Simulation summary

bare (0001)-oriented α-Al2O3 substrate, ordered monolayer of the phosphonic acid C12H27O3P (R-PO(OH)2 → RPO3H* + H*, R = dodecyl, H* on a surface anion), 3.41 molecules per nm², 2 per cell / BEEF-vdW on rev-vdW-DF2 geometries (remark: not checked against measurements; protons moved, so the layer isn't quite the equation's product; includes a rearrangement of the surface) / reaction energy per molecule (from the uncoated surface and the gas, negative if favourable): -4.07 eV
bare Cu(100), ordered monolayer of the thiol C12H26S (R-SH → RS* + ½ H2, R = dodecyl), 5.26 molecules per nm², 2 per cell / BEEF-vdW on rev-vdW-DF2 geometries (remark: not checked against measurements; without the metal adatoms that real thiolates bind) / reaction energy per molecule (from the uncoated surface and the gas, negative if favourable): -1.62 eV
bare W(110), ordered monolayer of the amine C10H6F17N (R-NH2 → RNH2*, R = 1H,1H,2H,2H-perfluorodecyl), 3.54 molecules per nm², 1 per cell / optB88-vdW on rev-vdW-DF2 geometries (remark: not checked against measurements) / reaction energy per molecule (from the uncoated surface and the gas, negative if favourable): -2.33 eV
bare (-111)-oriented monoclinic HfO2 surface, ordered monolayer of the sulfonic acid C8H18O3S (R-SO3H → RSO3* + H*, R = octyl, H* on a surface anion), 2.29 molecules per nm², 1 per cell / r2SCAN+rVV10 on rev-vdW-DF2 geometries (remark: not checked against measurements) / reaction energy per molecule (from the uncoated surface and the gas, negative if favourable): -4.07 eV
clean (111) facet of Cu2O, ordered monolayer of the phosphonic acid C6H7O3P (R-PO(OH)2 → RPO3H* + H*, R = phenyl, H* on a surface anion), 4.84 molecules per nm², 3 per cell / optB88-vdW on rev-vdW-DF2 geometries (remark: not checked against measurements; a non-stoichiometric surface may be more stable; not every molecule is bonded to the surface; protons moved, so the layer isn't quite the equation's product; includes a rearrangement of the surface) / reaction energy per molecule (from the uncoated surface and the gas, negative if favourable): -2.47 eV
clean molybdenum (110) surface, ordered monolayer of the phosphonic acid C11H25O3P (R-PO(OH)2 → RPO3H* + ½ H2, R = undecyl), 4.09 molecules per nm², 2 per cell / r2SCAN+rVV10 on rev-vdW-DF2 geometries (remark: not checked against measurements) / reaction energy per molecule (from the uncoated surface and the gas, negative if favourable): -3.81 eV / work function of the uncoated surface: 4.77 eV